Calculated properties

The (110) surface plane of Sc-Zr compound Sc$_{4}$Zr$_{5}$ (No. 139) (film 13.5 angstroms in thickness) was studied in PBEsol, where its E$_{surf}$ equals 1.25 J/m2.
Within PET-OMat-S+D3(BJ) (machine-learned potential), MoWS$_{2}$Se$_{2}$ (No. 10) is found to have a V/N of 18.7 Å3/atom.
Within r²SCAN+rVV10, the Sc-Pd-Zn compound Sc$_{5}$Pd$_{4}$Zn (No. 123) is found to have a V/N of 17.8 Å3/atom.
Fe on the Ga site (next to 6 Ga and 6 Ti) in Ti$_{3}$TaGa$_{2}$N$_{2}$ (titanium tantalum gallium nitride) (No. 156) (1 of 8 replaced) was studied in HSE03, where its density of electronic states g(E) within roughly 0.4 eV on either side of the Fermi level equals 0.350 states/eV per atom, its near-E$_{F}$ spin polarization equals 4.46 %, its total spin magnetic moment of the cell equals 1.887 Bohr magnetons and its largest single-site spin moment (m$_{max}$) equals 3.258 Bohr magnetons.
Within r2SCAN, a neutral missing Mo atom (site 1 of 4) in Ta-Mo compound TaMo$_{15}$ (No. 221) (simulation box of 32 atoms) is found to have a density of electronic states g(E) within roughly 0.4 eV on either side of the Fermi level of 0.597 states/eV per atom.
Hg3As2Cl2 (P-1) was studied in r²SCAN+D3(BJ), where its V/N equals 28.7 Å3/atom.
The (11-20) surface of Sc3C (R-3m) (6.5 Å film) was studied in r2SCAN, where its E$_{surf}$ equals 1.53 J/m2.
Ag on the Co site in Co$_{2}$B (cobalt boride) (No. 140) (1 of 16 replaced) was studied in HSE06 (remark: doubtful: the cell isn't fully relaxed), where its density of electronic states g(E) within roughly 0.4 eV on either side of the Fermi level equals 0.203 states/eV per atom, its near-E$_{F}$ spin polarization equals 6.73 %, its total spin magnetic moment of the cell equals 21.97 Bohr magnetons and its largest single-site spin moment (m$_{max}$) equals 1.889 Bohr magnetons.
Within HISS, the (001) surface plane of CuBiO$_{3}$ (copper bismuth oxide) (No. 14) (film 16.7 angstroms in thickness) is found to have an ionization potential (IP) of 6.72 eV.
Within PBEsol, Li on the Au site in Zr-Au-Al compound ZrAuAl$_{2}$ (No. 123) (1 of 8 replaced) is found to have a substitution energy E$_{sub}$ of 1.11 eV.
Within HSEsol, the (001) surface plane of Ca$_{2}$MgO$_{3}$ (calcium magnesium oxide) (No. 71) (film 4.9 angstroms in thickness) is found to have a calculated minimum direct band gap of 2.633 eV.
Within r2SCAN, the (11-20) surface of NiAs-type MgTe (P63/mmc) (12.5 Å film) is found to have an ionization potential (IP) of 5.95 eV.
Within r2SCAN, a neutral Mo vacancy (next to 4 Mo and 4 Nb) in Nb2Mo3 (R-3m) (35-atom cell, Nb-rich) is found to have an E$_{f}$ of 3.79 eV.
the La-Y-Mg compound LaYMg$_{6}$ (No. 123) was studied in r2SCAN, where its density equals 3.049 g/cm^3, its mean distance to the closest neighbouring atom equals 3.193 angstrom, its cell parameter a equals 5.232 angstrom, its cell length c equals 7.434 angstrom and its average distance from Mg to its 8 nearest neighbors equals 3.209 angstrom.
Within HSE06+D3, InSe$_{3}$ (indium selenide) (No. 1) is found to have a calculated minimum direct band gap of 1.651 eV.
Vanadium on the Ta site in Ta-Fe compound TaFe (No. 221) (1 of 16 replaced) was studied in PBEsol, where its density of electronic states g(E) within roughly 0.4 eV on either side of the Fermi level equals 0.859 states/eV per atom, its near-E$_{F}$ spin polarization equals 56.36 %, its total spin magnetic moment of the cell equals 14.21 Bohr magnetons and its largest single-site spin moment (m$_{max}$) equals 1.083 Bohr magnetons.
the Ag-Cu compound AgCu$_{4}$ (No. 12) was studied in r2SCAN, where its cell parameter a equals 8.254 angstrom, its length of lattice vector b equals 3.696 angstrom and its cell length c equals 5.846 angstrom.
Within HSE06, the (010) surface plane of Cu$_{2}$GeSe$_{3}$ (No. 36) (film 10.1 angstroms in thickness) is found to have a calculated band gap E$_{g}$ of 1.35 eV. Experiment gives bulk Cu2GeSe3 (diamond type) a band gap of 0.8 eV.
The (001) surface plane of SrSnF$_{6}$ (strontium tin fluoride) (No. 225) (film 4.4 angstroms in thickness) was studied in PBEsol, where its electron affinity equals 3.19 eV.
NpFe$_{2}$Si$_{2}$ (neptunium iron silicide) (No. 139) was studied in SevenNet-0 (machine-learned potential), where its V/N equals 14.2 Å3/atom.
The (110) surface plane of ordered Sn$_{0.5}$Ge$_{0.25}$Si$_{0.25}$ (No. 122) (8.6 Å thick hydrogen-passivated film) was studied in HISS, where its electron affinity equals 3.21 eV.
Within r2SCAN, Cs$_{2}$La$_{2}$Bi$_{2}$S (cesium lanthanum bismuth sulfide) (No. 139) is found to have a cell parameter a of 5.619 angstrom, a cell length c of 19.62 angstrom, a density of 5.327 g/cm^3, a mean distance to the closest neighbouring atom of 3.236 angstrom and an average distance from S to its 4 nearest neighbors of 2.809 angstrom.
Within BEEF-vdW, Se on the Te site (site 4 of 5) in ordered Cd$_{0.4}$Zn$_{0.6}$Te (No. 160) (1 of 20 replaced) (remark: doubtful: it includes the strain energy of another functional's geometry) is found to have a substitution energy E$_{sub}$ of -0.23 eV.
B$_{5}$P$_{2}$AsBi$_{2}$ (No. 1) was studied in LDA, where its conduction-band effective mass equals 0.27 m0.